Within HSE06 band edges on the r2SCAN+rVV10 line-up, a hexagonal wurtzite Zn0.67Mg0.33O(0001) slab between the Al-terminated (001) surfaces of two RhAl electrodes shorted together (thickness 8 cation planes, zigzag-chain ordered alloy (minority cation), CsCl-type RhAl electrodes strained to the film's lattice, monodomain) (remark: this method missed its lab check; the electrode is strained by up to 5.8%; an interface reacted; a band edge is near the Fermi level in r2SCAN+rVV10, so carriers may spill into the film) is found to have an E_C − E_F at the interface that the polarisation points away from of -0.37 eV, an n-type SBH (polarization into the interface) of 0.23 eV, an E_F − E_V at the interface that the polarisation points away from of 3.81 eV and a Φ_p (P pointing toward the interface) of 3.21 eV.
Within LDA on r2SCAN+rVV10 geometries, a short-circuited metal/ferroelectric/metal stack of wurtzite Al0.67Sc0.33N (0001) on Pt(111), topped by W(110) (8 cation planes thick, ordered alloy with zigzag chains of the rarer cation, fcc Pt and bcc W strained to fit the film, abrupt single-domain model, polarized toward the top interface) (remark: the same calculation in HSE06 missed its lab check; an electrode reconstructed) is found to have an E_C − E_F at the interface that the polarisation points away from of 1.46 eV, an n-type SBH (polarization into the interface) of 1.11 eV, an E_F − E_V at the interface that the polarisation points away from of 1.22 eV and a Φ_p (P pointing toward the interface) of 1.58 eV.
a shorted capacitor of wurtzite Al0.67Sc0.33N (0001) on Mo(110) and under Ti-ended TiN(111) (8 cation planes thick, ordered alloy with zigzag chains of the rarer cation, bcc Mo and rock-salt TiN strained to fit the film, abrupt single-domain model, polarized away from the top interface) was studied in RPBE on r2SCAN+rVV10 geometries (remark: the same calculation in HSE06 missed its lab check; the top electrode is strained by up to 5.6%), where its E_C − E_F at the interface that the polarisation points away from equals 0.59 eV, its n-type SBH (polarization into the interface) equals 1.29 eV, its E_F − E_V at the interface that the polarisation points away from equals 2.43 eV and its Φ_p (P pointing toward the interface) equals 1.72 eV.
an orthorhombic (Pca2_1) Hf0.5Zr0.5O2(001) ferroelectric capacitor with Ti-terminated TiN(111) electrodes at zero bias (8 cation planes thick, ordered alloy, rock-salt TiN strained to fit the film, abrupt single-domain model, polarization counted from cubic fluorite, with V in place of all the outermost cations and 1/2 O added for each outermost cation at its top interface, polarized toward the top interface) was studied in HSE06 band edges on the r2SCAN+rVV10 line-up (remark: this method missed its lab check; sensitive to spin), where its E_C − E_F at the interface that the polarisation points away from equals 1.47 eV, its n-type SBH (polarization into the interface) equals 2.33 eV, its E_F − E_V at the interface that the polarisation points away from equals 4.32 eV and its Φ_p (P pointing toward the interface) equals 3.46 eV.